Simulation summary

r2SCAN gives the As_{O} defect in monoclinic zirconium(IV) oxide in #14 (3-fold Zr-coordinated O site, mean distance 2.09 Å, total magnetic moment 1 μB for q = 0 and 0 μB for q = -1) (remark: it has rearranged away from the named sites; one charge is never the lowest (negative U); such barriers missed their lab check, and real ones can be far lower) a classical e⁻ capture barrier (CCD curve crossing, q_initial = 0) of 0.15 eV and a Marcus barrier for electron capture in charge state 0 of 0.14 eV.

r2SCAN gives the Ta_{Al} defect in w-aluminium nitride (net spin moment: 1 μB for charge +1, 2 μB for charge 0) (remark: the carrier changes its orbital on the way; such barriers missed their lab check, and real ones can be far lower) a classical e⁻ capture barrier (CCD curve crossing, q_initial = +1) of 0.18 eV and a Marcus barrier for electron capture in charge state +1 of 0.15 eV.

HSE06 predicts that Cᵢ-Cᵢ in 4H-carborundum in #186 (net spin moment: 1 μB for charge +1, 0 μB for charge 0) (remark: such barriers missed their lab check, and real ones can be far lower) has a classical e⁻ capture barrier (CCD curve crossing, q_initial = +1) of 1.73 eV, a Marcus barrier for electron capture in charge state +1 of 1.95 eV and an Eb (Marcus), hole capture, q = 0 of 0.03 eV.

HISS predicts that vanadium at the Ga position in β-gallium sesquioxide in #12 (Ga site with O coordination number 4 and average bond distance 1.84 Å, supercell moment 0 μB for charge +2, 1 μB for charge +1, metastable atomic arrangement for charge +1) (remark: the host also self-traps holes; such barriers missed their lab check, and real ones can be far lower) has a classical hole trapping barrier from configuration-coordinate potential energy curves, defect charge +1 before capture of 0.10 eV and an Eb (Marcus), hole capture, q = +1 of 0.08 eV.

HSE06 gives the Bi_{Ti} defect in anatase (titanium(IV) oxide) (net spin moment: 1 μB for charge 0, 0 μB for charge -1) (remark: one charge is never the lowest (negative U); such barriers missed their lab check, and real ones can be far lower) a classical e⁻ capture barrier (CCD curve crossing, q_initial = 0) of 0.05 eV and a Marcus barrier for electron capture in charge state 0 of 0.05 eV.

HSE06 predicts that V_{Ga}-V_{O} in monoclinic InGaZnO₄ (indium gallium zinc oxide) in #10 (cation-ordered structure, O site coordinated by 2 Ga + 2 Zn, average distance 1.99 Å, total magnetic moment 1 μB for q = +2 and 2 μB for q = +1, metastable configuration for q = +2) (remark: may be a broken-symmetry spin state; one charge is never the lowest (negative U); the carrier's state changes on the way, so the curve is extrapolated; from an extrapolated curve; such barriers missed their lab check, and real ones can be far lower) has a classical e⁻ capture barrier (CCD curve crossing, q_initial = +2) of 0.85 eV and a Marcus barrier for electron capture in charge state +2 of 0.78 eV.

HISS gives W_{Hf}-V_{O} in monoclinic hafnium(IV) oxide in #14 (O site with Hf coordination number 4 and average bond distance 2.20 Å, supercell moment 2 μB for charge 0, 3 μB for charge -1, metastable atomic arrangement for charge -1) (remark: such barriers missed their lab check, and real ones can be far lower) a classical e⁻ capture barrier (CCD curve crossing, q_initial = 0) of 0.01 eV and a Marcus barrier for electron capture in charge state 0 of 0.01 eV.

HSE06 gives the Br_{O} defect in bixbyite diindium trioxide (net spin moment: 0 μB for charge +3, 1 μB for charge +2) (remark: the host also self-traps holes; such barriers missed their lab check, and real ones can be far lower) a classical hole trapping barrier from configuration-coordinate potential energy curves, defect charge +2 before capture of 0.39 eV.

HISS gives the Sb_{Y} defect in cubic yttrium sesquioxide (6-fold O-coordinated Y site, mean distance 2.28 Å, total magnetic moment 1 μB for q = -1 and 0 μB for q = -2) (remark: one charge is never the lowest (negative U); such barriers missed their lab check, and real ones can be far lower) a classical e⁻ capture barrier (CCD curve crossing, q_initial = -1) of 0.03 eV and a Marcus barrier for electron capture in charge state -1 of 0.04 eV.

HISS gives S_{N}-Hᵢ in wurtzite gallium mononitride (net spin moment: 0 μB for charge +2, 1 μB for charge +1) (remark: one charge is never the lowest (negative U); the pair isn't bound at some charges; from an extrapolated curve; such barriers missed their lab check, and real ones can be far lower) a classical e⁻ capture barrier (CCD curve crossing, q_initial = +2) of 0.03 eV, a Marcus barrier for electron capture in charge state +2 of 0.03 eV and an Eb (Marcus), hole capture, q = +1 of 1.41 eV.

DD-r2SCAN gives the N_{O} defect in cubic scandium sesquioxide (M_tot = 1 μ_B at q = +4, M_tot = 2 μ_B at q = +3, metastable state at q = +4) (remark: may be a broken-symmetry spin state; one charge is never the lowest (negative U); an unsure charge correction; the carrier changes its orbital on the way; from an extrapolated curve; such barriers missed their lab check, and real ones can be far lower) a classical hole trapping barrier from configuration-coordinate potential energy curves, defect charge +3 before capture of 0.11 eV.

DD-r2SCAN predicts that Ga_{Si}-Mnᵢ in diamond cubic elemental silicon in #227 (net spin moment: 5 μB for charge +1, 4 μB for charge 0) (remark: from an extrapolated curve; such barriers missed their lab check, and real ones can be far lower) has a classical e⁻ capture barrier (CCD curve crossing, q_initial = +1) of 0.35 eV.

HSE06 gives Zr on Al's site in alpha-Al2O3 in R-3c (net spin 1 μB at charge 0 and 2 μB at charge -1) (remark: such barriers missed their lab check, and real ones can be far lower) a classical e⁻ capture barrier (CCD curve crossing, q_initial = 0) of 0.03 eV and a Marcus barrier for electron capture in charge state 0 of 0.03 eV.

HSE06 gives C on O's site in wurtzite ZnO in P63mc (net spin 1 μB at charge +3 and 0 μB at charge +2, in a metastable form at charge +3) (remark: one charge is never the lowest (negative U); from an extrapolated curve; such barriers missed their lab check, and real ones can be far lower) a classical e⁻ capture barrier (CCD curve crossing, q_initial = +3) of 0.10 eV.

r2SCAN gives the Sb_{La} defect in hexagonal lanthanum sesquioxide in #164 (M_tot = 1 μ_B at q = -1, M_tot = 0 μ_B at q = -2, metastable state at q = -2) (remark: one charge is never the lowest (negative U); such barriers missed their lab check, and real ones can be far lower) a classical e⁻ capture barrier (CCD curve crossing, q_initial = -1) of 0.00 eV and a Marcus barrier for electron capture in charge state -1 of 0.00 eV.

HISS gives the Cr_{Si} defect in sinoite (disilicon dinitride oxide) (net spin moment: 2 μB for charge 0, 3 μB for charge -1) (remark: from an extrapolated curve; such barriers missed their lab check, and real ones can be far lower) a classical e⁻ capture barrier (CCD curve crossing, q_initial = 0) of 1.59 eV.

HSE06 predicts that the Cu_{Al} defect in rhombohedral perovskite lanthanum aluminium oxide (net spin moment: 1 μB for charge -1, 0 μB for charge -2) (remark: from an extrapolated curve; such barriers missed their lab check, and real ones can be far lower) has a classical hole trapping barrier from configuration-coordinate potential energy curves, defect charge -2 before capture of 2.24 eV.

HSE06 predicts that the S_{O} defect in ordered Hf₀.₅Zr₀.₅O₂ in #7 (O position, neighbour shell 2 Hf + 1 Zr averaging 2.11 Å, spin moment 0 μB at q = +4, 1 μB at q = +3, metastable at q = +4) (remark: it has rearranged away from the named sites; one charge is never the lowest (negative U); such barriers missed their lab check, and real ones can be far lower) has a classical e⁻ capture barrier (CCD curve crossing, q_initial = +4) of 1.41 eV and a Marcus barrier for electron capture in charge state +4 of 0.37 eV.